Q: What does HSE06 give for Hf on Si's site next to interstitial Na in alpha-quartz SiO2 (P3221) (net spin 1 μB at charge 0 and 0 μB at charge -1) (remark: one charge is never the lowest (negative U); a lower electronic state was found; one vibration describes it poorly; such barriers missed their lab check, and real ones can be far lower)?
A: The classical e⁻ capture barrier (CCD curve crossing, q_initial = 0) is 0.55 eV, the non-radiative electron-capture barrier by Marcus theory, starting from charge state 0 is 0.07 eV and the Marcus-theory energy barrier to hole capture, initial charge -1 is 0.73 eV.

Task: estimate the r²SCAN result for selenium-doped silicon (Fd-3m) with a substitutional dopant concentration of 7.7×10²⁰ cm⁻³ (1.56 at.%) (periodic dopants in charge state q = 0, undoped lattice parameters from r2SCAN).
Answer: average linear lattice strain if the cell were allowed to relax 0.100 % and linear lattice strain per unit dopant concentration 1.30 Å3

Q: What does PBEsol on r²SCAN geometries give for one impact of a neutral 25 eV Ar atom on Si(111), with one OH on each top Si atom (incident along the normal, aimed at a point 0.1 Å from the highest Si atom, on a line that passes 0.70 Å from H 2.1 Å above the top and 0.18 Å from O 1.7 Å above the top, slab at 0 K) (remark: not checked against measurements; a longer run might end differently; one trajectory, not a mean)?
A: The energy of the relaxed post-impact slab and all outgoing species at rest, relative to the initial slab plus the isolated projectile is 4.35 eV.

Task: estimate the r²SCAN with half a core hole result for an O atom (neighbours Zn at 1.93 Å (which has 4 O), Zn at 1.97 Å (4 O), Zn at 2.01 Å (5 O), Zn at 2.01 Å (4 O)) in amorphous InGaZnO_x (In/Ga/Zn molar ratio 1/1/4) (sample 5, generated by quenching, no defect introduced, smeared by 1 eV, energy axis anchored to the peak position measured for ZnO) (remark: not checked against measurements; a learned potential made the glass).
Answer: O K-edge absorption cross section at the 1st of 3 peaks 0.75 Mb, X-ray absorption cross-section σ at the 2nd of 3 O K-edge peaks 0.92 Mb and O K-edge absorption cross section at the 3rd of 3 peaks 0.99 Mb

Q: What does binary-encounter-Bethe (BEB) theory on Hartree-Fock orbitals with an ωB97M-V threshold give for gaseous Hf(OMe)4(OMe2) (name: (dimethyl ether)tetramethoxohafnium) (remark: not checked against measurements)?
A: The total electron-impact ionization cross section at 70 eV is 28.6 Å², the total electron-impact ionization cross section at 100 eV is 28.6 Å², the total electron-impact ionization cross section at 200 eV is 23.7 Å², the total electron-impact ionization cross section at 500 eV is 14.3 Å² and the total electron-impact ionization cross section at 1000 eV is 8.79 Å².

Task: estimate the HSE06 result for an O vacancy (charge +1; the missing O was bonded to 3 Ga; nearest metals Ga at 1.9 Å, Ga at 1.9 Å, Ga at 2.2 Å, Ga at 2.9 Å and Zn at 3.4 Å) in a-InGaZnO4 (cooling rate 3 K/ps) (remark: not checked against measurements; a learned potential made the glass).
Answer: energy with respect to the mean of the two adjacent charge states (positive means this state is never stable) 1.96 eV

Task: estimate the rev-vdW-DF2 result for the activated complex for sulfur diffusion into the silicon-terminated (021) face of ZrSi2 (axes c < a < b, 1.6 S atoms/nm², between its most stable site up to 2.58 Å deep and that 2.58 to 5.16 Å deep) (remark: the saddle leads to a state with a displaced host atom).
Answer: vertical position of S above the clean surface's outermost atoms -5.57 Å, shortest S–Si distance 2.18 Å, shortest S–Zr distance 2.47 Å and partial charge on S from Bader analysis -1.50 e

Task: estimate the r²SCAN + defect scattering theory result for interstitial H next to a vacancy of Al in Al (Fm-3m).
Answer: residual resistivity per atomic percent in the dilute limit 2.24 μΩ cm per at.%

Q: What does r²SCAN give for an O atom (bonded to 3 In and 1 Ga at 1.88 to 2.35 Å) in In-Ga-O in the amorphous phase (In:Ga at. ratio 1:1) (defect-free, melt-quenched sample 6) (remark: such values missed their lab check; a learned potential made the glass)?
A: The ¹⁷O quadrupole coupling constant (C_Q) is 2.37 MHz and the EFG asymmetry parameter η is 0.39.

Q: What does rev-vdW-DF2 give for a bilayer of H-WSeTe (Se-W-Te from the bottom) on H-WSeTe (Te-W-Se from the bottom) sliding from AbA BcB to AbA CaC stacking (stacking sequence read from the bottom up, capital letters denote anions) (remark: not checked against measurements)?
A: The lattice constant a (taken from the isolated layer and kept fixed) is 3.414 Å, the change in the electrostatic potential rise from the vacuum below to the vacuum above is 144.6 mV, the switchable 2D polarization (half the absolute change in out-of-plane dipole moment per unit area) is 0.640 pC/m, the single-layer 2D elastic constant C11 is 108.9 N/m and the single-layer 2D elastic constant C12 is 17.8 N/m.

Q: What does r²SCAN give for Ga migration by the vacancy mechanism in Mo3Si (Pm-3n) (on Mo's site, paired with a vacancy of Mo) (remark: this method missed its lab check; an upper bound)?
A: The diffusion activation energy at constant vacancy concentration is 1.78 eV.

Q: What does PBEsol give for Ga diffusion along the coincidence interface between Cu (111) and the (0001) face of β-Si3N4 (9:1 coincidence cell, rotation angle 0°, Si3N4 strained by -0.3% and -0.3%) (remark: the same calculation in r2SCAN missed its lab check; an idealized interface)?
A: The [-101] diffusion activation energy, migration plus any defect formation is 1.82 eV, the [1-21] diffusion activation energy, migration plus any defect formation is 1.82 eV, the change in diffusion activation energy from bulk to boundary (direction of lowest activation energy) is -0.15 eV and the segregation-corrected activation energy difference, Qgb + E_seg − Q_bulk (easiest direction) is -0.33 eV.